Formula  Space group  System  Theory  Remark  Result
diiron silicide  P3̄m1, No. 164  -0.5% equibiaxial strain in (0001)  DFT (LDA)  -  net moment 0.63 μB/atom
CsLi₂RbSe₄Zr  P2, No. 3  -  DFT-PBEsol  doubtful  mean electron mass 1.15 m_e
N₆TiZn₃Zr₂  P31m, No. 157  -  DFT-PBEsol  -  static permittivity 52.8
In₄NSb₃  Pmm2, No. 25  -  DFT-HSE06  doubtful: the k-mesh, or the interpolation on it, may be too coarse  density of states within about 0.4 eV of the Fermi level 0.093 states/eV per atom
Mn2GaGe  I4mm  -  PET-OMat-S (machine-learned potential)  -  lowest optical phonon at the zone centre (negative if imaginary) 95.29 cm⁻¹
LuO₈PSbY  I4̄m2, No. 119  -  DFT-r2SCAN  -  density 5.749 g/cm³; mean distance to the nearest neighbour 1.798 Å; lattice constant a 7.036 Å; lattice constant c 6.356 Å; mean distance from the Sb site to its 4 nearest neighbours 1.859 Å
CuHfRuSc  F4̄3m, No. 216  -  DFT-PBEsol  without LO-TO splitting  top optical phonon 241 cm-1
RhNiP  F-43m  -  SOGGA  -  lowest optical phonon at the zone centre (negative if imaginary) 250.8 cm⁻¹
Mg3ZnO4  C2/m  at 6 GPa  DFT-r2SCAN  -  longest distance from Mg to its first shell of neighbours 2.085 Å; change in volume -3.134 %
CdYZn₄  P6/mmm, No. 191  -  DFT-PBEsol  -  volume 17.7 Å³/atom
CaIrRh₃Y  R3m, No. 160  -  DFT-r2SCAN  -  density of states within about 0.4 eV of the Fermi level 0.768 states/eV per atom; highest zone-centre vibration of the computed cell 254.8 cm⁻¹; energy of mixing from CaYIr4 and CaYRh4 in the F-43m structure -5.035 meV/atom
PbS₂Sn  P3̄m1, No. 164  -  DFT-r2SCAN  -  density of states within about 0.4 eV of the Fermi level 0.073 states/eV per atom; highest zone-centre vibration of the computed cell 231.1 cm⁻¹